Simulation summary

Crystal & Space group & Method & Bulk modulus B$_0$ [GPa] \\
\hline
SrGa2As2O7 & R32 & r2SCAN & 68 \\